Relaxed structures from a DFT study of these cases:
- an O vacancy with added H and F near the interface of amorphous Al2O3 on amorphous SiO2
- an O vacancy near the interface of amorphous Al2O3 on amorphous SiO2

They can include metastable forms and reference structures, such as a clean host or a free molecule. Learned potentials proposed many of the starting structures, and made any amorphous part.

A periodic cell (Al52FHO147Si35), relaxed in r2SCAN:
236
Lattice="11 0 0 0 11 0 0 0 24.3453" pbc="T T T"
Al 2.386 8.409 0.034
Al 5.369 0.983 0.131
Al 2.509 2.89 0.143
O 2.872 6.325 0.185
Si 7.141 7.403 0.244
O 4.195 8.687 0.344
O 1.054 1.937 0.378
Si 8.916 5.14 0.415
O 4.08 2.135 0.509
Al 6.005 4.793 0.574
O 2.395 10.281 0.609
Al 0.889 0.201 0.774
Al 10.527 2.795 0.86
O 7.663 4.343 1.141
O 9.449 1.526 1.199
O 6.073 6.526 1.158
Al 9.866 7.75 1.226
O 8.104 8.292 1.252
O 9.576 6.024 1.646
Al 3.858 9.984 1.62
O 5.159 0.172 1.739
O 1.857 7.979 1.68
O 2.644 3.68 1.772
Al 2.387 6.299 1.916
O 5.446 4.08 2.065
Al 4.18 2.923 2.183
O 10.932 3.542 2.408
O 0.63 10.839 2.521
Al 8.524 1.261 2.596
O 10.52 8.508 2.609
Al 7.429 9.08 2.843
O 7.515 10.825 2.805
Al 5.442 6.768 2.888
O 5.813 8.455 2.932
Al 1.263 9.164 2.875
Al 7.146 4.101 2.999
Al 10.329 5.14 3.011
O 1.222 5.525 2.982
O 7.094 2.261 3.108
O 3.699 6.425 3.146
Al 1.527 3.658 3.204
O 3.082 9.834 3.189
Al 5.94 0.842 3.276
O 4.42 1.96 3.637
O 8.772 4.38 3.7
Al 0.334 0.832 3.95
O 1.656 1.97 3.91
O 6.373 5.61 3.894
O 9.629 1.358 3.987
O 8.398 8.386 4.116
O 10.19 6.258 4.347
O 2.779 4.034 4.437
Al 10.202 7.988 4.356
O 0.984 8.549 4.519
Al 3.021 5.737 4.726
Al 3.865 10.252 4.704
O 5.55 10.785 4.681
Al 3.162 2.305 4.995
Al 9.447 2.369 5.435
Al 9.146 5.191 5.373
O 10.902 3.333 5.463
O 0.254 10.868 5.491
O 2.992 0.503 5.624
Al 6.216 5.941 5.724
O 3.565 8.791 5.667
O 4.404 5.679 5.76
Al 7.894 8.19 5.833
O 7.983 6.373 5.971
Al 1.871 8.328 5.977
O 8.409 3.641 6.079
O 1.988 6.581 6.075
O 7.974 10.011 6.147
O 6.094 7.72 6.199
O 9.859 8.336 6.226
Al 6.501 10.997 6.226
O 6.555 1.656 6.502
Al 9.695 10.392 6.486
Al 1.6 0.112 6.632
O 9.496 1.212 6.75
O 3.549 2.939 6.701
O 10.309 5.51 6.769
O 6.115 4.58 6.961
Al 4.726 8.515 6.964
Al 7.099 3.139 7.105
Al 10.987 3.954 7.08
Al 4.369 4.541 7.221
O 5.602 9.999 7.31
O 1.657 9.463 7.396
O 1.258 1.454 7.701
O 1.583 4.258 7.712
Al 9.888 6.912 7.735
Al 1.899 5.977 7.77
Al 2.514 2.786 8.213
O 3.618 5.935 8.246
O 10.102 10.486 8.239
Al 10.487 1.318 8.336
O 10.109 3.107 8.396
O 0.566 6.887 8.576
O 8.781 8.126 8.574
O 3.962 8.783 8.582
O 8.702 5.701 8.765
O 7.332 3.219 8.892
O 4.328 3.691 8.996
Al 2.356 9.291 9.109
Al 5.678 9.659 9.063
Al 8.919 4.035 9.338
Al 8.937 9.712 9.316
Al 7.715 6.999 9.417
O 7.307 10.383 9.44
O 6.191 7.934 9.623
O 5.058 0.259 9.713
O 1.998 2.708 9.906
Al 5.913 3.644 9.873
Al 3.909 5.336 10.008
H 2.24 5.368 10.003
O 2.35 10.84 9.97
F 0.189 4.827 10.102
O 10.804 1.116 10.191
O 5.739 5.318 10.363
Al 0.616 6.634 10.446
O 1.885 8.036 10.429
Al 6.662 0.689 10.591
Al 1.53 1.274 10.813
O 9.558 9.943 10.906
O 8.26 1.244 11.037
O 9.008 3.993 11.029
Al 1.548 4.043 11.112
O 10.226 7.404 11.097
Al 3.971 10.905 11.054
O 4.034 6.763 11.171
O 7.743 6.796 11.164
Si 9.65 0.491 11.252
O 5.998 2.564 11.269
Al 5.876 7.001 11.251
Si 3.039 7.965 11.639
O 3.88 9.281 11.572
O 3.256 4.076 11.737
O 5.718 0.027 11.981
O 1.139 5.667 12.049
O 2.918 0.899 12.106
O 0.879 2.637 12.149
Si 9.036 7.161 12.125
Si 8.894 4.352 12.565
O 10.271 0.76 12.721
O 5.979 7.781 12.823
Si 6.296 3.025 12.856
O 7.353 4.198 12.98
O 9.331 5.836 12.995
O 2.361 7.661 13.073
O 8.55 8.317 13.143
Si 10.791 2.18 13.319
Si 3.476 3.915 13.343
O 9.737 3.35 13.489
Si 1.676 6.242 13.491
Si 5.987 0.255 13.56
O 5.048 3.756 13.56
Si 3.091 1.006 13.75
O 6.736 1.693 13.674
Si 7.059 8.436 13.814
O 2.876 2.575 14.06
O 2.768 5.183 14.067
O 6.812 10.026 14.146
O 4.517 0.43 14.216
O 1.991 0.096 14.488
O 0.531 6.494 14.582
O 0.189 1.862 14.848
O 7.067 7.727 15.264
Si 0.956 0.662 15.606
Si 10.937 6.558 16.084
O 0.03 10.487 16.166
O 9.76 5.475 16.363
O 10.328 8.029 16.391
O 1.781 1.277 16.832
Si 6.86 7.844 16.852
O 1.149 6.263 17.103
O 5.385 7.297 17.218
O 7.068 9.422 17.305
Si 10.633 9.36 17.257
O 8.184 1.163 17.617
O 1.678 3.744 17.626
O 7.776 6.721 17.572
Si 8.844 5.527 17.714
O 8.236 4.005 17.93
O 3.213 8.355 17.914
Si 1.843 2.227 18.115
Si 1.844 5.261 18.149
O 9.403 9.899 18.137
Si 7.948 10.571 18.099
O 3.401 5.704 18.183
Si 4.203 7.118 18.266
O 0.734 9.012 18.37
Si 8.032 2.516 18.579
O 3.283 2.022 18.83
O 9.771 6.085 18.929
Si 2.204 9.019 18.98
O 0.733 1.751 19.223
O 6.538 2.298 19.208
O 2.61 10.532 19.274
O 1.13 5.312 19.614
O 7.255 10.766 19.562
O 4.691 7.232 19.826
Si 3.321 0.817 19.916
O 9.059 2.425 19.854
Si 6.33 0.973 20.145
O 4.823 0.442 20.223
Si 10.689 5.769 20.227
O 2.326 8.126 20.33
Si 0.8 1.414 20.826
O 9.762 4.713 21.018
Si 3.648 7.509 21.046
O 2.392 1.269 21.19
Si 9.58 3.153 21.221
O 0.01 0.099 21.305
O 10.989 6.858 21.353
O 0.057 2.606 21.619
O 6.635 1.356 21.654
O 3.35 6.184 21.91
O 4.312 8.607 22.034
O 9.91 8.986 22.138
O 8.535 2.898 22.426
Si 0.011 7.878 22.597
Si 10.123 10.524 22.552
O 8.714 0.287 22.724
Si 7.721 1.551 22.816
O 1.524 8.364 22.907
O 2.496 4.046 23.245
Si 3.428 5.349 23.292
Si 5.062 9.131 23.335
O 5.144 10.704 23.363
O 6.48 8.352 23.502
O 4.962 4.901 23.59
O 8.026 6.221 23.878
O 10.502 7.353 24.043
O 10.84 10.502 23.984
O 6.882 1.748 24.18
O 10.023 4.156 24.224

A periodic cell (Al52FHO147Si35), relaxed in r2SCAN:
236
Lattice="11 0 0 0 11 0 0 0 24.3453" pbc="T T T"
Al 2.406 8.454 0.02
Al 5.351 0.963 0.143
Al 2.53 2.913 0.126
O 2.888 6.264 0.15
Si 7.164 7.381 0.173
O 4.232 8.603 0.266
O 1.098 1.944 0.415
Si 8.965 5.139 0.414
O 4.077 2.137 0.523
Al 6.045 4.755 0.536
O 2.511 10.232 0.65
Al 1.026 0.189 0.766
Al 10.556 2.794 0.87
O 7.705 4.343 1.134
O 6.099 6.504 1.089
O 9.427 1.574 1.191
Al 9.855 7.761 1.204
O 8.087 8.294 1.198
O 1.821 7.931 1.626
O 5.174 0.156 1.74
O 2.652 3.742 1.749
O 9.605 6.034 1.654
Al 4.055 9.782 1.7
Al 2.377 6.251 1.856
O 5.469 4.08 2.039
Al 4.18 2.95 2.178
O 10.943 3.587 2.41
O 0.669 10.823 2.489
Al 8.519 1.276 2.589
O 10.476 8.547 2.583
O 5.664 8.544 2.68
Al 5.415 6.787 2.778
Al 1.279 9.137 2.834
Al 7.357 9.099 2.762
O 7.516 10.836 2.794
Al 7.159 4.121 2.977
Al 10.326 5.161 3.05
O 7.097 2.277 3.115
O 1.275 5.544 3.075
O 3.697 6.425 3.062
Al 1.534 3.646 3.196
O 3.089 9.752 3.182
Al 5.928 0.858 3.262
O 4.42 1.97 3.621
O 8.768 4.4 3.721
O 6.377 5.686 3.812
Al 0.349 0.797 3.919
O 1.653 1.955 3.872
O 9.652 1.36 3.965
O 8.242 8.317 4.035
Al 10.136 8.028 4.303
O 2.789 4 4.418
O 10.176 6.285 4.385
O 0.96 8.531 4.462
Al 2.922 5.739 4.614
O 5.509 10.74 4.612
Al 3.827 10.21 4.697
Al 3.149 2.275 4.969
Al 9.483 2.356 5.425
Al 9.126 5.217 5.404
O 10.929 3.336 5.489
O 0.27 10.87 5.467
O 2.981 0.484 5.606
O 4.353 5.673 5.622
Al 6.171 5.96 5.639
O 3.486 8.75 5.654
Al 7.88 8.191 5.812
Al 1.782 8.299 5.945
O 7.931 6.366 5.97
O 1.885 6.547 6.028
O 9.793 8.514 6.038
O 8.449 3.622 6.093
O 7.884 10.014 6.138
O 6.038 7.715 6.19
Al 6.429 10.985 6.163
O 6.5 1.654 6.374
Al 9.648 10.353 6.422
Al 1.594 0.077 6.619
O 9.502 1.181 6.729
O 3.501 2.914 6.69
O 6.068 4.53 6.816
O 10.239 5.49 6.867
Al 4.646 8.472 6.94
Al 7.074 3.108 7.009
Al 10.95 3.918 7.118
Al 4.319 4.533 7.061
O 5.438 10.036 7.216
O 1.619 9.42 7.406
O 1.257 1.39 7.725
O 1.554 4.245 7.747
Al 1.834 5.968 7.717
O 3.613 6.082 8.019
Al 9.788 6.652 8.096
Al 2.484 2.771 8.224
O 10.015 10.39 8.201
Al 10.474 1.211 8.327
O 10.132 3.024 8.443
O 8.597 7.94 8.57
O 3.934 8.766 8.583
O 0.535 6.781 8.681
O 7.307 3.099 8.809
O 4.305 3.84 8.922
O 8.664 5.545 8.973
Al 5.609 9.765 8.956
Al 2.325 9.232 9.118
Al 8.787 9.602 9.216
O 7.249 10.498 9.232
Al 8.882 3.836 9.392
Al 7.405 6.755 9.49
O 4.995 0.296 9.725
Al 5.909 3.7 9.708
O 6.017 5.486 9.704
Al 4.196 5.656 9.661
O 6.164 8.171 9.702
O 2.044 2.616 9.932
F 2.446 5.39 10.046
O 2.354 10.715 10.08
O 10.817 0.964 10.176
H 0.327 4.741 10.226
Al 6.656 0.726 10.479
Al 0.642 6.49 10.547
O 1.966 7.936 10.475
Al 1.53 1.194 10.848
O 9.331 9.888 10.843
O 8.257 1.299 10.871
O 9.174 3.906 11.058
O 10.209 7.329 11.05
Al 4 10.83 11.109
Si 9.571 0.429 11.176
O 5.949 2.734 11.191
Al 1.578 3.95 11.171
O 4.299 6.727 11.164
O 7.61 6.974 11.266
Al 5.872 7.735 11.421
O 4.094 9.126 11.527
Si 3.147 7.839 11.63
O 5.827 0.027 11.944
O 3.156 3.88 11.94
O 0.844 2.482 12.146
O 1.129 5.609 12.148
Si 9.025 7.181 12.12
O 2.958 0.781 12.197
Si 8.936 4.333 12.567
O 10.098 0.703 12.684
Si 6.252 3.148 12.79
O 7.36 4.277 12.865
O 9.335 5.836 12.961
O 2.533 7.523 13.081
O 6.062 8.168 13.062
O 8.707 8.345 13.204
Si 10.719 2.079 13.293
Si 6.122 0.322 13.525
O 9.736 3.318 13.526
Si 3.456 3.83 13.496
O 6.737 1.814 13.571
O 5.059 3.843 13.613
Si 1.709 6.182 13.57
Si 3.187 0.902 13.838
Si 7.294 8.656 13.959
O 4.649 0.323 14.205
O 2.992 2.45 14.237
O 2.708 5.083 14.228
O 7.139 10.274 14.184
O 0.555 6.576 14.615
O 2.105 10.994 14.609
O 0.201 1.725 14.782
O 7.278 7.921 15.385
Si 0.995 0.611 15.627
Si 10.933 6.586 16.113
O 0.051 10.457 16.197
O 9.747 5.504 16.375
O 10.302 8.037 16.457
O 1.744 1.303 16.855
Si 6.91 7.906 16.947
O 1.143 6.278 17.127
O 5.414 7.333 17.166
Si 10.639 9.365 17.311
O 7.055 9.464 17.469
O 1.687 3.764 17.644
O 8.202 1.194 17.692
Si 8.854 5.544 17.745
O 7.782 6.744 17.66
O 3.233 8.373 17.888
O 8.238 4.027 17.955
Si 1.837 2.248 18.136
O 3.424 5.723 18.14
Si 1.865 5.281 18.158
Si 4.231 7.136 18.221
O 9.427 9.933 18.197
Si 7.975 10.615 18.205
O 0.751 9.011 18.408
Si 8.04 2.555 18.637
O 3.278 2.027 18.845
O 9.806 6.061 18.953
Si 2.236 9.019 18.979
O 0.727 1.788 19.249
O 6.545 2.341 19.263
O 2.647 10.529 19.282
O 1.177 5.337 19.639
O 7.309 10.832 19.675
O 4.737 7.231 19.775
Si 3.33 0.825 19.933
O 9.064 2.487 19.913
Si 6.342 1.026 20.215
O 4.838 0.483 20.26
Si 10.732 5.787 20.251
O 2.368 8.1 20.307
Si 0.796 1.424 20.844
Si 3.704 7.503 21.006
O 9.835 4.742 21.09
O 2.387 1.26 21.202
O 10.988 0.106 21.283
Si 9.6 3.187 21.288
O 0.001 6.928 21.329
O 6.633 1.421 21.721
O 0.064 2.596 21.677
O 3.423 6.186 21.887
O 4.354 8.639 21.956
O 9.902 9.023 22.193
O 8.542 2.944 22.488
Si 0.023 7.912 22.601
Si 10.141 10.566 22.574
O 8.736 0.337 22.777
Si 7.729 1.592 22.881
O 1.539 8.393 22.897
O 2.541 4.017 23.183
Si 3.471 5.325 23.255
Si 5.097 9.109 23.281
O 6.51 8.31 23.412
O 5.2 10.678 23.366
O 5.003 4.86 23.552
O 8.081 6.202 23.85
O 10.521 7.355 24.036
O 10.932 10.567 23.967
O 6.862 1.768 24.231
O 10.089 4.169 24.233

A periodic cell (Al52FHO147Si35, charge +2), relaxed in r2SCAN:
236
Lattice="11 0 0 0 11 0 0 0 24.3453" pbc="T T T"
Al 5.343 0.991 0.125
Al 2.393 8.264 0.071
Al 2.486 2.902 0.205
O 2.899 6.276 0.267
Si 7.099 7.376 0.269
O 1.055 1.917 0.408
O 4.191 8.639 0.355
Si 8.904 5.117 0.469
O 4.062 2.148 0.564
Al 6.017 4.78 0.619
O 2.354 10.198 0.587
Al 0.884 0.161 0.705
Al 10.525 2.78 0.847
O 9.424 1.52 1.136
O 7.667 4.316 1.246
O 6.044 6.512 1.221
Al 9.834 7.706 1.25
O 8.072 8.252 1.281
Al 3.827 9.978 1.557
O 5.134 0.151 1.733
O 9.539 5.982 1.735
O 1.859 7.883 1.737
O 2.607 3.698 1.863
Al 2.405 6.209 2.012
O 5.434 4.089 2.132
Al 4.156 2.938 2.217
O 10.912 3.526 2.417
Al 8.484 1.222 2.502
O 0.625 10.809 2.464
O 10.502 8.508 2.603
Al 1.263 9.137 2.838
Al 7.403 9.054 2.84
O 7.487 10.797 2.779
Al 5.434 6.748 2.943
Al 7.109 4.058 3.043
O 5.796 8.432 3.023
O 7.081 2.223 3.126
Al 10.369 5.11 3.061
O 1.213 5.494 3.111
O 3.071 9.816 3.138
Al 5.924 0.807 3.242
Al 1.472 3.649 3.35
O 3.709 6.362 3.29
O 4.409 1.928 3.639
Al 0.303 0.799 3.855
O 9.622 1.373 3.88
O 8.74 4.186 3.916
O 1.621 1.937 3.957
O 6.39 5.6 3.977
O 8.382 8.414 4.134
O 10.103 6.299 4.319
Al 10.187 8.038 4.347
O 2.834 3.977 4.545
O 0.971 8.556 4.511
Al 3.869 10.208 4.63
O 5.534 10.822 4.703
Al 3.058 5.683 4.877
Al 3.154 2.195 4.963
Al 9.45 2.682 5.055
O 10.964 3.629 5.161
O 0.179 10.87 5.408
Al 9.221 5.325 5.453
O 2.958 0.42 5.568
O 3.574 8.749 5.588
Al 6.27 5.93 5.779
Al 1.883 8.323 5.944
Al 7.923 8.252 5.851
O 4.397 5.643 6.053
O 8.03 6.412 6.121
O 2.012 6.596 6.138
O 7.956 10.098 6.124
Al 6.458 0.038 6.237
O 6.114 7.718 6.186
O 9.82 8.306 6.212
Al 9.605 10.718 6.341
O 8.797 3.812 6.358
Al 1.536 0.079 6.533
O 9.583 1.516 6.547
O 6.698 1.662 6.644
O 3.584 2.713 6.736
O 6.27 4.367 6.74
Al 10.867 3.906 6.909
O 10.537 5.645 6.867
Al 4.72 8.509 6.878
Al 4.56 4.163 7.067
Al 7.412 3.105 7.156
O 1.631 9.484 7.331
O 5.535 9.997 7.294
O 1.55 4.191 7.475
O 1.202 1.427 7.604
Al 1.422 5.938 7.705
Al 9.822 7.088 7.683
Al 2.345 2.744 8.085
O 9.994 10.679 8.092
Al 10.486 1.418 8.283
O 10.242 3.195 8.448
O 8.68 8.257 8.525
O 3.849 8.531 8.455
O 0.417 7.188 8.596
H 3.367 7.015 8.726
O 8.773 5.837 8.832
O 2.976 6.093 8.821
O 7.518 3.399 8.939
O 4.479 3.96 8.871
Al 2.31 9.275 9.022
Al 5.752 9.698 9.025
Al 8.912 9.85 9.199
O 7.307 10.534 9.314
Al 9.102 4.182 9.373
Al 7.746 7.122 9.482
O 5.024 0.214 9.65
O 6.18 8.032 9.671
O 1.973 2.739 9.827
Al 6.032 3.806 9.782
F 0.826 5.109 9.77
O 2.362 10.818 9.891
O 10.829 1.143 10.144
Al 3.964 5.325 10.172
O 5.771 5.42 10.419
Al 0.56 6.865 10.428
O 1.892 8.115 10.443
Al 6.644 0.779 10.5
Al 1.565 1.255 10.729
O 9.509 10.024 10.8
O 8.268 1.37 10.921
O 5.919 2.551 11.031
O 9.746 4.217 10.986
Al 3.991 10.901 11.017
Al 1.345 4.001 11.118
Si 9.63 0.563 11.186
O 7.733 6.895 11.216
O 10.189 7.507 11.19
O 4.025 6.82 11.251
Al 5.876 7.12 11.325
O 3.167 4.252 11.487
O 3.872 9.328 11.648
Si 3.009 8.031 11.687
O 5.77 0.072 11.907
O 2.953 0.965 11.991
O 1.054 5.684 11.982
O 0.889 2.604 12.16
Si 9.003 7.25 12.218
O 7.529 4.111 12.319
Si 9.099 4.415 12.46
Si 6.347 3.087 12.573
O 10.192 0.795 12.682
O 5.98 7.91 12.872
O 2.218 7.717 13.048
O 5.16 4.024 13.149
Si 3.558 4.066 13.125
O 9.257 5.891 13.055
O 8.546 8.411 13.221
Si 10.77 2.162 13.335
Si 1.606 6.261 13.445
Si 6.017 0.355 13.488
O 6.711 1.839 13.521
O 9.753 3.382 13.483
Si 3.135 1.11 13.64
O 3.046 2.713 13.845
O 2.832 5.281 13.881
Si 7.05 8.559 13.886
O 4.544 0.521 14.122
O 6.849 10.171 14.142
O 2.016 0.232 14.366
O 0.507 6.384 14.582
O 0.171 1.85 14.85
O 7.019 7.838 15.313
Si 1.009 0.664 15.579
Si 10.93 6.515 16.105
O 0.148 10.435 16.109
O 9.729 5.463 16.378
O 10.37 8.013 16.355
O 1.861 1.282 16.772
Si 6.827 7.872 16.917
O 1.15 6.202 17.098
Si 10.657 9.352 17.222
O 5.372 7.261 17.253
O 7.007 9.441 17.388
O 8.13 1.186 17.605
O 1.636 3.689 17.644
O 7.787 6.755 17.578
Si 8.818 5.528 17.738
O 8.183 4.019 17.94
O 3.14 8.227 17.906
O 9.398 9.941 18.018
Si 1.847 2.172 18.112
Si 7.937 10.599 18.112
Si 1.833 5.202 18.162
O 3.402 5.608 18.18
Si 4.175 7.038 18.281
O 0.7 9.003 18.389
Si 7.99 2.526 18.587
O 3.271 1.987 18.857
O 9.758 6.056 18.952
Si 2.185 8.963 18.971
O 0.717 1.621 19.16
O 6.506 2.303 19.235
O 2.679 10.465 19.173
O 1.123 5.284 19.624
O 7.309 10.803 19.605
O 9.04 2.412 19.841
O 4.644 7.172 19.843
Si 3.323 0.74 19.898
O 4.83 0.403 20.237
Si 6.324 0.977 20.173
Si 10.678 5.722 20.244
O 2.299 8.122 20.359
Si 0.762 1.306 20.772
O 9.762 4.662 21.041
Si 3.619 7.489 21.064
O 10.891 0.036 21.242
O 2.341 1.109 21.159
Si 9.595 3.095 21.213
O 10.981 6.799 21.379
O 0.085 2.543 21.555
O 6.594 1.384 21.689
O 3.344 6.185 21.977
O 4.298 8.599 22.032
O 9.871 8.905 22.174
O 8.602 2.8 22.456
Si 10.051 10.462 22.52
Si 10.973 7.8 22.632
O 8.617 0.175 22.73
Si 7.71 1.503 22.833
O 1.482 8.264 22.979
O 2.484 4.038 23.297
Si 3.437 5.324 23.334
Si 5.04 9.111 23.336
O 5.097 10.686 23.398
O 6.458 8.328 23.523
O 4.967 4.865 23.642
O 7.956 6.153 23.942
O 10.809 10.508 23.93
O 10.43 7.256 24.071
O 6.875 1.729 24.209
O 10.01 4.157 24.249

A periodic cell (Al52FHO147Si35), relaxed in r2SCAN:
236
Lattice="11 0 0 0 11 0 0 0 24.3453" pbc="T T T"
Al 2.536 8.379 0.115
Al 5.43 0.937 0.203
Al 2.651 2.937 0.189
Si 7.235 7.37 0.247
O 3.016 6.252 0.278
O 4.348 8.559 0.312
O 1.228 1.951 0.447
Si 9.016 5.114 0.466
O 4.185 2.144 0.573
Al 6.12 4.877 0.711
O 2.619 10.163 0.727
Al 1.178 0.176 0.759
Al 10.677 2.804 0.862
O 8.223 8.361 1.142
O 9.529 1.597 1.156
O 7.777 4.322 1.22
Al 9.953 7.745 1.22
O 6.284 6.563 1.321
O 9.682 6.025 1.69
O 5.237 0.163 1.801
O 2.778 3.76 1.827
O 2.019 7.889 1.754
Al 4.243 9.686 1.798
Al 2.614 6.245 2.023
O 5.556 4.074 2.144
Al 4.292 2.931 2.232
O 0.093 3.62 2.393
Al 8.562 1.307 2.51
O 0.774 10.826 2.478
O 10.655 8.529 2.559
Al 7.476 9.152 2.641
O 5.758 8.658 2.661
O 7.591 10.865 2.768
Al 1.437 9.162 2.853
Al 7.206 4.094 3.077
Al 10.437 5.147 3.054
O 7.169 2.259 3.204
O 1.443 5.543 3.221
Al 5.996 0.837 3.313
Al 1.65 3.654 3.261
O 3.872 6.458 3.327
O 3.217 9.737 3.253
Al 5.618 6.976 3.369
O 4.493 1.954 3.679
O 8.892 4.325 3.738
Al 0.383 0.815 3.861
O 9.703 1.379 3.87
O 1.715 1.946 3.885
O 8.409 8.313 3.858
O 6.487 5.497 4.079
Al 10.279 8.036 4.266
O 10.207 6.294 4.357
O 2.903 3.961 4.53
O 1.05 8.586 4.502
O 5.567 10.792 4.705
Al 2.958 5.712 4.759
Al 3.93 10.134 4.795
Al 3.188 2.183 4.973
O 6.059 7.698 5.194
Al 9.475 2.399 5.282
Al 9.142 5.218 5.343
O 10.964 3.306 5.402
O 0.219 10.9 5.412
Al 7.877 8.232 5.538
O 2.986 0.41 5.61
O 3.621 8.644 5.704
Al 6.226 5.921 5.928
O 4.271 5.675 5.994
Al 1.917 8.328 5.96
O 9.793 8.441 6.029
O 7.931 10.015 5.953
O 8.466 3.638 6.083
O 8.071 6.469 6.137
O 1.887 6.58 6.08
Al 9.646 10.385 6.341
Al 6.455 10.902 6.272
Al 1.537 0.127 6.558
O 9.439 1.24 6.632
O 3.424 2.736 6.748
O 6.501 1.516 6.763
O 6.074 4.294 6.779
O 10.327 5.471 6.778
Al 4.969 8.044 6.773
Al 10.906 3.854 7.028
Al 4.356 4.227 7.039
Al 7.205 3.007 7.111
O 5.6 9.672 7.153
O 1.592 9.502 7.32
Al 9.496 6.852 7.58
O 1.143 1.427 7.684
O 1.482 4.258 7.706
Al 1.436 6.004 7.673
O 9.942 10.454 8.121
Al 2.323 2.772 8.237
Al 10.36 1.255 8.277
O 10.052 3.076 8.382
O 0.189 7.072 8.423
O 8.481 8.102 8.429
O 3.826 8.658 8.571
O 2.937 6.224 8.741
H 3.375 7.145 8.704
O 8.582 5.692 8.778
O 7.335 3.316 8.905
O 4.168 3.898 8.867
Al 5.478 9.562 8.922
Al 2.291 9.383 8.979
Al 8.686 9.691 9.117
O 7.114 10.464 9.149
Al 7.289 6.971 9.189
Al 8.935 4.064 9.353
O 4.831 0.108 9.599
Al 5.816 3.756 9.699
O 1.742 2.751 9.936
O 6.018 8.123 9.859
O 2.233 10.85 9.932
O 10.657 1.004 10.139
Al 3.759 5.348 10.158
Al 0.359 7.092 10.164
F 1.018 5.429 10.25
O 5.567 5.375 10.349
O 1.732 8.201 10.295
Al 6.471 0.658 10.356
O 9.269 9.864 10.735
Al 1.395 1.216 10.782
O 8.09 1.241 10.827
O 5.724 2.456 10.918
O 9.802 4.097 10.907
O 7.597 6.776 11.045
Al 3.857 10.819 11.043
Si 9.427 0.399 11.127
O 3.873 6.862 11.197
O 10.135 7.35 11.245
Al 1.131 3.893 11.317
Al 5.758 7.098 11.316
O 3.033 4.294 11.532
Si 2.764 7.983 11.623
O 5.632 10.961 11.833
O 3.496 9.341 11.874
O 2.923 1.01 11.977
O 7.486 3.953 12.002
Si 8.815 7.103 12.092
O 0.719 2.297 12.197
Si 6.274 3 12.406
Si 9.041 4.283 12.352
O 9.913 0.592 12.664
O 0.733 4.894 12.706
O 1.781 7.367 12.723
O 5.862 7.769 12.924
O 9.04 5.755 12.981
O 5.147 3.966 13.065
Si 3.538 4.115 13.125
O 8.417 8.285 13.112
Si 10.534 1.942 13.312
Si 5.93 0.299 13.393
O 6.666 1.764 13.368
O 9.519 3.176 13.4
Si 3.086 1.169 13.607
Si 1.485 5.998 13.576
O 2.979 2.769 13.846
Si 6.971 8.482 13.843
O 2.97 5.378 13.957
O 4.497 0.563 14.091
O 6.745 10.102 14.059
O 1.978 0.296 14.371
O 10.917 1.668 14.846
O 0.589 6.448 14.812
O 7.057 7.852 15.323
Si 0.95 0.66 15.575
O 0.248 10.366 16.187
Si 10.946 6.557 16.273
O 9.776 5.463 16.52
O 10.308 8.023 16.527
O 1.758 1.399 16.734
Si 6.872 7.909 16.919
O 5.4 7.326 17.245
O 1.141 6.32 17.32
Si 10.688 9.37 17.334
O 7.089 9.478 17.39
O 1.742 3.781 17.65
O 7.8 6.791 17.633
O 8.151 1.246 17.684
Si 8.83 5.571 17.845
O 3.202 8.331 17.942
O 8.175 4.072 18.049
Si 1.877 2.247 18.086
O 9.458 10.04 18.112
Si 7.973 10.645 18.156
Si 1.874 5.26 18.273
O 3.432 5.703 18.28
Si 4.228 7.125 18.307
O 0.729 9.018 18.503
Si 8.022 2.574 18.683
O 3.322 1.972 18.768
Si 2.23 8.997 19.041
O 9.76 6.105 19.067
O 0.766 1.763 19.183
O 2.681 10.506 19.293
O 6.554 2.34 19.356
O 7.311 10.807 19.634
O 1.126 5.211 19.718
O 4.761 7.257 19.843
Si 3.365 0.816 19.91
O 9.094 2.474 19.917
O 4.859 0.484 20.297
Si 6.376 0.989 20.26
Si 10.71 5.748 20.335
O 2.389 8.097 20.381
Si 0.832 1.444 20.791
Si 3.743 7.53 21.086
O 0.014 0.136 21.237
O 2.419 1.295 21.155
O 9.761 4.733 21.155
Si 9.62 3.16 21.305
O 0.101 6.844 21.416
O 0.128 2.638 21.613
O 6.716 1.311 21.772
O 3.517 6.218 21.989
O 4.415 8.682 21.992
O 10.085 8.995 22.192
O 8.625 2.832 22.53
Si 10.259 10.546 22.563
Si 0.163 7.869 22.652
O 8.815 0.223 22.817
Si 7.817 1.483 22.933
O 1.681 8.32 22.977
O 2.683 4.039 23.249
Si 5.179 9.087 23.327
Si 3.599 5.353 23.355
O 6.572 8.252 23.445
O 5.286 10.653 23.431
O 5.136 4.937 23.676
O 8.139 6.183 23.913
O 0.102 10.613 23.918
O 10.632 7.33 24.075
O 10.146 4.169 24.25
O 6.982 1.656 24.301
